Simulation summary

| crystal | system | method | remark | common logarithm of the net per-site reaction rate in s⁻¹ at 150 °C, competition from other reactions ignored | common logarithm of the net per-site reaction rate in s⁻¹ at 250 °C, competition from other reactions ignored | common logarithm of the net per-site reaction rate in s⁻¹ at 350 °C, competition from other reactions ignored |
|---|---|---|---|---|---|---|
| amorphous HfO2 with 6.7 OH per nm² | reaction O-H* + HfCl4 → O-HfCl3* + HCl at a full inhibitor layer of octylphosphonic acid (bound by OctPO3H2 + OH* → PC8H17O3* + H* + H2O; 5.0 per nm²), 1.19 nm² cell, gas at 10 Pa | transition-state theory on ωB97M-V//r2SCAN+rVV10 | not checked against measurements; a surface atom is drawn up, over an unknown barrier; from a constrained structure, not a true saddle; one patch of a glass that a learned potential made; the final products' energy is unknown; the reference layer relaxed to a lower form; with estimated vibrations | -57.6 | -46.9 | -39.5 |